Calculated properties

vdW-DF2 run on Zn3S2Te (Imm2), neutral Zn vacancy (next to 3 S and 1 Te), 30-atom cell (remark: doubtful) finished: total spin moment m_s of the cell = 0.350 Bohr magnetons, highest spin moment of any atom = 0.085 Bohr magnetons
GAM run on Ba2InSbO6 (Fm-3m), Hg substituting for In, 1 in 4 (remark: doubtful) finished: total spin moment m_s of the cell = 0.920 Bohr magnetons
PBEsol run on YSc2AlO6 (R3, No. 146), neutral Al vacancy (VAl), 40-atom cell finished: total spin moment m_s of the cell = 3 Bohr magnetons, highest spin moment of any atom = 0.412 Bohr magnetons
r2SCAN+rVV10 run on FrTl2F7 (Cmmm, No. 65), neutral F interstitial (F_i), 30-atom cell finished: total spin moment m_s of the cell = 1 Bohr magnetons, highest spin moment of any atom = 0.613 Bohr magnetons
PBEsol run on CsAcS2 (R-3m, No. 166), substitutional P impurity at the S site (PS), 1 in 14 finished: total spin moment m_s of the cell = 1 Bohr magnetons, highest spin moment of any atom = 0.598 Bohr magnetons
r2SCAN run on hexagonal HgO, substitutional Fe impurity at the Hg site (FeHg), 1 in 12 (remark: doubtful: the moment doesn't fit the electron count, so bands are partly filled on this k-mesh) finished: total spin moment m_s of the cell = 4.824 Bohr magnetons, highest spin moment of any atom = 3.781 Bohr magnetons
AM05+U run on MgZn3O4 (P21/m, No. 11), substitutional N impurity at the O site (NO) (next to 3 Mg and 3 Zn), 1 in 16 finished: total spin moment m_s of the cell = 0.997 Bohr magnetons, highest spin moment of any atom = 0.398 Bohr magnetons
HSE06 run on MgZn5S5Se (P3m1), Bi substituting for Se, 1 in 4 (remark: doubtful: the k-mesh, or the interpolation on it, may be too coarse) finished: total spin moment m_s of the cell = 0.000 Bohr magnetons, highest spin moment of any atom = 0.000 Bohr magnetons
PBEsol run on Sr2MnZnO2S2 (Cm, No. 8), substitutional Hg impurity at the Zn site (HgZn), 1 in 4 finished: total spin moment m_s of the cell = 0.000 Bohr magnetons, highest spin moment of any atom = 3.574 Bohr magnetons
r2SCAN run on InCu3Ga4O8 (Pmm2, No. 25), neutral Ga vacancy (VGa) (site 1 of 2), 32-atom cell (remark: doubtful: the moment doesn't fit the electron count, so bands are partly filled on this k-mesh) finished: total spin moment m_s of the cell = 0.812 Bohr magnetons, highest spin moment of any atom = 0.144 Bohr magnetons
HSE06 run on KAuTe (P63/mmc), Sb substituting for Te, 1 in 8 (remark: doubtful) finished: total spin moment m_s of the cell = 0.000 Bohr magnetons, highest spin moment of any atom = 0.000 Bohr magnetons
PBEsol run on InGa2Al4N7 (R3m), neutral N vacancy (site 4 of 7), 42-atom cell finished: total spin moment m_s of the cell = 1 Bohr magnetons, highest spin moment of any atom = 0.037 Bohr magnetons
r2SCAN+rVV10 run on Sc2CrSbO8 (Cmmm, No. 65), substitutional Ca impurity at the Sc site (CaSc), 1 in 8 (remark: doubtful: the moment doesn't fit the electron count, so bands are partly filled on this k-mesh) finished: total spin moment m_s of the cell = 3.927 Bohr magnetons, highest spin moment of any atom = 1.043 Bohr magnetons
r2SCAN+D3(BJ) run on BeCdO2 (I-42d), N substituting for O, 3.12% N finished: total spin moment m_s of the cell = 1 Bohr magnetons, highest spin moment of any atom = 0.531 Bohr magnetons
r2SCAN+D3(BJ) run on AuGaSe2 (P42/m), neutral Au-on-Se antisite, 32-atom cell finished: total spin moment m_s of the cell = 1 Bohr magnetons, highest spin moment of any atom = 0.099 Bohr magnetons
TASK run on K2CoSnO4 (I-4, No. 82), neutral Sn vacancy (VSn), 32-atom cell finished: total spin moment m_s of the cell = 16 Bohr magnetons, highest spin moment of any atom = 2.951 Bohr magnetons